{"formula": "tetragonal GaNiRu2", "sg": "P4/mmm", "xc": "OFR2", "density of electronic states g(E) within roughly 0.2 eV on either side of the Fermi level [states/eV per atom]": 0.910, "avg. Fermi velocity vF [10⁵ m/s]": 3.712}
{"formula": "trigonal PtTe2 (platinum ditelluride)", "sg": "P-3m1", "xc": "v2-sregTM", "density of electronic states g(E) within roughly 0.2 eV on either side of the Fermi level [states/eV per atom]": 0.402, "avg. Fermi velocity vF [10⁵ m/s]": 4.939}
{"formula": "Ca3IrAl3Si2", "sg": "P-62m", "xc": "SCAN", "remark": "doubtful", "density of electronic states g(E) within roughly 0.2 eV on either side of the Fermi level [states/eV per atom]": 0.658}
{"formula": "Fe2CrCSn", "sg": "P4/mmm", "case": "+3% uniaxial strain along [001]", "xc": "mBEEF", "density of electronic states g(E) within roughly 0.2 eV on either side of the Fermi level [states/eV per atom]": 0.665, "DOS spin polarization near EF [%]": -12.49, "highest spin magnetic moment among all atomic sites [μB]": 2.806, "energy difference ΔE with respect to the unstrained lattice [meV/atom]": 7.106, "uniaxial normal stress (compression negative) [GPa]": 5.595}
{"formula": "cubic perovskite barium metaplumbate", "xc": "WC", "density of electronic states g(E) within roughly 0.2 eV on either side of the Fermi level [states/eV per atom]": 0.423}
{"formula": "orthorhombic MoTiSi2", "sg": "Immm", "xc": "r²SCAN", "density of electronic states g(E) within roughly 0.2 eV on either side of the Fermi level [states/eV per atom]": 0.559, "avg. Fermi velocity vF [10⁵ m/s]": 5.257, "polarization-averaged intraband plasma energy [eV]": 5.703, "direction-averaged resistivity scaling figure of merit (ρ0λ) [10⁻¹⁶ Ω m²]": 8.930}
{"formula": "tetragonal Al2PtMo", "sg": "P4/mmm", "xc": "r²SCAN", "density of electronic states g(E) within roughly 0.2 eV on either side of the Fermi level [states/eV per atom]": 0.681, "avg. Fermi velocity vF [10⁵ m/s]": 3.193}
{"formula": "orthorhombic Ga3AlPd4Y2", "sg": "Amm2", "xc": "HSE06", "density of electronic states g(E) within roughly 0.2 eV on either side of the Fermi level [states/eV per atom]": 0.527}